Calculated properties

* fluorinated α-Al2O3(0001), with 10.2 F per nm², ligand transfer F* + HCl → Cl* + HF, which hands Cl to a top Al atom (originally bonded to 2 O and 2 F), 1.37 nm² cell: r2SCAN+rVV10 (remark: not checked against measurements; the starting site has a lower form) E_ads before reaction (negative = bound) -0.45 eV, reaction energy at infinite separation of both reactants and products 0.20 eV, reaction energy to the adsorbed products, referenced to the separated reactants, excluding desorption -0.07 eV, desorption energy of the volatile product 0.27 eV
* gas-phase dissociation AlMe3(C2H4) → AlMe3 + C2H4: B2GP-PLYP-D3(BJ)//ωB97X-D3(BJ) (remark: not checked against measurements) bond dissociation energy D_0 0.28 eV
* reaction Ir(CH2CHCH2)3(g) + 51/2 H2O2(g) → Ir(s) + 9 CO2(g) + 33 H2O(g): ωB97M-V with measured sublimation enthalpies (remark: this method missed its lab check) enthalpy change of the reaction at 298 K -84.92 eV
* SF4 adsorbed on OH-terminated amorphous HfO2 (6.7 OH nm⁻²), coverage 0.84 per nm², intact: ωB97M-V//r2SCAN+rVV10 (remark: not checked against measurements; one small patch, and a learned potential made the glass) E_ad (negative values indicate attraction to the surface) -0.98 eV
* the gas-phase reaction Mg(acac)2(SMe2) → Mg(acac)2 + Me2S, acac: acetylacetonato: ωB97M(2)//PBE0-D3(BJ) (remark: not checked against measurements) bond dissociation enthalpy at 298 K 35.4 kJ mol⁻¹
* a-Si3N4 with 4.3 NH2/nm² and 4.3 NH/nm², reaction N-[C2H6ClSi]* + Ru(EtCp)2 → N-Ru(EtCp)* + [C2H6ClSi]EtCp (Ru(EtCp)2 = bis(ethylcyclopentadienyl)ruthenium) at a full inhibitor layer of dichlorodimethylsilane (bound by SiMe2Cl2 + H* → SiC2H6Cl* + HCl; 2.6 per nm²), less one molecule per cell,, 1.16 nm² cell, gas at 10 Pa: transition-state theory on rev-vdW-DF2//r2SCAN+rVV10 (remark: not checked against measurements; from a constrained structure, not a true saddle; its edge-sharing tetrahedra may be unusually reactive; one patch of a glass that a learned potential made; the slab has a lower form; with estimated vibrations) log k (base 10, k in s⁻¹) for the surface reaction from the adsorbed state at 250 °C -43.0
* fully strained (unrelaxed in-plane) epitaxial Pt layer on Pd(100): RPBE (remark: the same calculation in r2SCAN+rVV10 missed its lab check on wetting; the program warned about an electronic state; the slab's magnetism may be an artefact) ΔE per atom for adding monolayer 1 from unstrained bulk metal (< 0 for wetting) 0.14 eV, energy cost per atom of growing monolayer 2 from strain-free bulk metal 0.01 eV, energy cost per atom of growing monolayer 3 from strain-free bulk metal -0.01 eV, Δγ for the first monolayer, bulk-metal reference 0.28 J/m², mean adatom binding energy in the first ML, gas-phase atom reference (positive = bound) 4.69 eV, burial energy per atom of the first monolayer, below the substrate's top layer -0.17 eV
* (100)-oriented TiO2/HfO2 superlattice in the rutile structure, 1 and 1 cation planes in turn, stress-free, space group Cmm2, the ideal rutile cell's axes, single domain at 0 K and fixed strain: r2SCAN+rVV10 with PBEsol's Born charges and ε∞ (remark: this method missed its lab check; the cell is polar, so this may be a frozen ferroelectric's response; undoped rutile TiO2 comes out much too soft) k value normal to the layers between fields of ±1 MV/cm 36.2, out-of-plane polarisation induced by a field of 1 MV/cm 3.12 μC/cm2, energy storage density at 1 MV/cm perpendicular to the layers 1.56 J/cm³
* P at the Σ9 (221)[1-10] symmetric tilt grain boundary in fcc Rh, interstitial, 2.31 solute atoms per nm²: LAK + Landauer transport (remark: the same calculation in r2SCAN missed its lab check on pure metals' clean boundaries; may not be converged) Δγ_GB (specific resistance change from the clean GB) 0.079 fΩ m², RA 0.476 fΩ m², mean electron reflection probability 52.0 %, conductance per area from the Landauer formula 1.092 ×10¹⁵ S/m²
* H2O adsorbed on H-terminated Ge(110), with one H on each top Ge atom, coverage 0.74 per nm², intact: ωB97M-V//r2SCAN+rVV10 (remark: not checked against measurements) E_ad (negative values indicate attraction to the surface) -0.14 eV
* SiF3–CH3 + OH⁻(aq) (Si–C cleavage, low-k SiCOH cluster model), 4 further explicit waters, etchant at 1 mol/L, an alternative to the lowest path found, associative path: LC-ωPBE-D3(BJ)/SMD//B3LYP-D4 (remark: this method missed its lab check) Gibbs free energy barrier at 25 °C (largest rise from the reactants or any preceding minimum) 133.9 kJ mol⁻¹
* [Al(H2O)6]³⁺ + NO2⁻ ⇌ [Al(NO2)(H2O)5]²⁺ + H2O in water, ligand, in any protonation state: nitrite: ωB97M-V/SMD//B3LYP-D4 with 12 explicit outer waters (remark: this method missed its lab check; the method's mean absolute error on like measurements is 1.8 log units) log₁₀ K_bind (25 °C) 1.6, Δ_rG° at 25 °C -9.0 kJ mol⁻¹
* Co–CH2CHCH bond cleavage in adsorbed Co(CH2CHCH), giving Co* + CH2CHCH*, on Co(0001): rev-vdW-DF2 (remark: this method missed its lab check; the saddle has no imaginary mode on a rigid slab) activation energy from the adsorbed reactant 0.08 eV
* ordered Hf0.5Zr0.5O2 (P-1, No. 2), O-site P, an ordered alloy, on the 2i site with 1 Hf + 2 Zr + 1 O neighbours at a mean 2.20 Å: r²SCAN nearest-neighbor P-Hf distance (charge state -1) 2.38 Å, off-center distance of the P dopant, charge state -1 0.87 Å
* amorphous HfSiO4, one H2O molecule, at one cell's lowest site, centred 2.46 Å from the nearest atom of the undisturbed glass, closest contact H to O 1.72 Å, at rest: r2SCAN+rVV10 (remark: a learned potential made the glass; for the intact gas, which may also react with the glass) harmonic vibrational frequency of the guest's 7th highest mode with the glass atoms frozen 360 1/cm, harmonic vibrational frequency of the guest's 8th highest mode with the glass atoms frozen 250 1/cm, harmonic vibrational frequency of the guest's 9th highest mode with the glass atoms frozen 190 1/cm
* an intermediate of the gas-phase ligand exchange MoF5 + Al(CH3)2Cl → MoClF4 + Al(CH3)2F, doublet, with both the old and the new bonds: ωB97X-V q_Hirshfeld (first reactant fragment) -0.02 e, excess of spin-up over spin-down electrons on the first reactant's atoms 0.97
* polar o-phase (Pca21) ZrO2 (001) film with 6 layers of metal ions and vacuum on both sides, polar axis c, with 1 × (O²⁻ added on the positive face and O²⁻ taken off on the negative face) per 27 Å² cell, faces named by its polarization as cut: r2SCAN+rVV10 (remark: not checked against measurements) bulk energy of the parent phase with respect to monoclinic P21/c bulk 34.8 meV per cation
* amorphous SiCN:H dielectric whose H atomic fraction is 39% (represented by Si36N22C28H54), reaction Si-N + HBr → Si-Br + H-N of one molecule with one Si-N bond, at one 1.77 Å bond picked as typical, with the attacked Si bonded to 3 N and 1 C, and the leaving N to 3 Si at angles of 118° and 122° to the bond, at the transition state: r2SCAN+rVV10 (remark: the glass is a bond-switching model; the highest of 2 saddles) internuclear distance r between the attacked silicon and the leaving nitrogen 2.37 Å, Si–Br_mol distance at the attacked Si 2.83 Å, d(Br_molecule–H_transferred) 3.79 Å, distance d(N–H) between the leaving and transferred atoms 1.03 Å
* Zn-Ti co-doped wurtzite AlN with 12.5% Zn and 12.5% Ti on the cation sites, stress-free, one quasi-random Al36Zn6Ti6N48 cell: r2SCAN+rVV10 (remark: not checked against measurements) lattice parameter a 3.153 Å, lattice parameter c 5.002 Å
* AlI3 on Al/Ni-terminated NiAl(110): rev-vdW-DF2 (remark: this method missed its lab check) adsorption energy, with more negative values meaning stronger binding -2.06 eV, formation energy, ΔE_form, using solid Al, HI gas and H2 gas as references -4.77 eV
* ruthenium monosilicide (Pm-3m, No. 221), Si-site F: GGA-PBEsol (remark: not checked against measurements; may not be converged with the cell's size) formation energy above that of the most favorable F site, at the Ru-rich extreme where the formation energy of a native defect falls to zero 0.00 eV, formation energy above that of the most favorable F site, at the Si-rich extreme where the formation energy of a native defect falls to zero 1.76 eV, relative formation energy of F (most stable site = 0) at chemical potentials midway between the two limits 0.21 eV
* gas-phase reaction Hf(CH3O)(MeCp)2(CH3) + HOSiH2OSiH2OH → Hf(OSiH2OSiH2OH)(CH3O)(MeCp)(CH3) + MeCpH, second reactant: a molecular model of a pair of neighbouring silanols; surface modeled: silica; MeCpH: 1-methylcyclopentadiene: PBE0-D3(BJ)//ωB97X-D3(BJ) (remark: not checked against measurements; the new group bends back onto the metal, which a surface may not allow) heat of reaction ΔH at 298 K -40.1 kJ mol⁻¹
* AlN (P63mc), Ti on Al's site at the I2 stacking fault on (0001), charge +1: r²SCAN (remark: not checked against measurements) dopant segregation energy at the site closest to the fault plane, taken from the side of the polar fault with the lower dopant energy, negative values meaning segregation is favored 0.332 eV, minimum segregation energy over sites near the planar fault, for the side of the polar fault on which the defect has the lower energy, negative if bound to the fault 0.012 eV
* Ga(NH3)3(H2O)3³⁺ (aq), octahedral, singlet: ωB97M-V/SMD//B3LYP-D4 with no outer waters HOMO energy level (E_HOMO) -12.640 eV, E_LUMO (possibly a diffuse state) 0.160 eV, ΔE_solv (continuum model) -1901.4 kJ mol⁻¹, dipole moment μ about the centre of mass 1.83 D
* elementary step CH2NH2* + * → CHNH2* + H* on TaSi2(10-12) with Si termination: harmonic transition-state theory on rev-vdW-DF2 (remark: this method missed its lab check on barriers) log10 of the forward rate constant in s⁻¹ at 200 °C 1.3, log10 of the forward rate constant in s⁻¹ at 300 °C 3.3, log10 of the forward rate constant in s⁻¹ at 400 °C 4.8
* Cu (Fm-3m), Zr-N pair (Zr on Cu's site and interstitial N), 108-site supercell, 4.11 Å apart, sharing 1 host neighbour, N beside 6 Cu: r²SCAN relaxation volume difference ΔΩ_rel (pair minus sum of isolated defects) 0.4 Å^3, maximum host-atom displacement 0.18 Å, QTAIM atomic charge q(Zr) 1.51 e, minimum Zr-Cu distance 2.60 Å, distance of the zirconium atom from its nominal lattice position 0.03 Å, QTAIM atomic charge q(N) -1.21 e
* diamond cubic elemental silicon, substitutional Pd atom, charge +1, spin 1/2, about C3v symmetry, nucleus: Pd with 4 Si at 2.38 to 2.40 Å, part of the defect, 2.4 Å from the atom with the most spin: HSE (remark: transition-metal guests' couplings missed their lab check; the orbital term is left out, and may be large) principal ¹⁰⁵Pd hyperfine value (smallest in size) 22.0 MHz, principal ¹⁰⁵Pd hyperfine value (middle in size) 22.0 MHz, principal ¹⁰⁵Pd hyperfine value (largest in size) -50.9 MHz, core-polarization part of the isotropic ¹⁰⁵Pd hyperfine coupling 2.30 MHz
* gas-phase dissociation SnMe3Et → SnMe2Et + CH3: ωB97M-V//ωB97X-D3(BJ) (remark: not checked against measurements) bond dissociation energy D_0 2.99 eV
* silicon dioxide (P3_121, No. 152), α-quartz structure, in tension along [10-1-1], other stresses relaxed: r²SCAN (remark: the indices depend on the axes' setting, which may be turned 180° about c from the usual one; past the peak, where the crystal may have given way) stored elastic energy at 5% elongation 11.7 meV per atom
* the reaction Al(C2H5)2* + RuF5* → Al(C2H5)2F* + RuF4* on Al-terminated RuAl(100): harmonic transition-state theory on RPBE//rev-vdW-DF2 (remark: a lower minimum lies just before the saddle) base-10 logarithm of the per-site forward rate constant in s⁻¹ at 200 °C and unit coverages 9.8, base-10 logarithm of the per-site forward rate constant in s⁻¹ at 300 °C and unit coverages 10.5, base-10 logarithm of the per-site forward rate constant in s⁻¹ at 400 °C and unit coverages 11.0
* the reaction WBr5* + SiCl3* → WBr4* + SiBrCl3* on Si-terminated tetragonal WSi2(112): RPBE//rev-vdW-DF2 (remark: this method puts whole depositions too far uphill; the surface itself rearranges) reaction energy for separately adsorbed reactants and products 0.89 eV
* WN (Pm-3m), F trapped at a vacancy of W: PBEsol on rescaled r2SCAN geometries (remark: not checked against measurements; the lowest interstitial has a host atom off its site, which may take a high barrier to reach; in the undisturbed crystal it would dissolve less, bind to vacancies much more strongly and perhaps move faster) common logarithm of the vacancy content per matrix atom that puts half of the F in F–vacancy complexes at 100 °C -47.6, common logarithm of the vacancy content per matrix atom that puts half of the F in F–vacancy complexes at 400 °C -26.7, common logarithm of the vacancy content per matrix atom that puts half of the F in F–vacancy complexes at 800 °C -17.0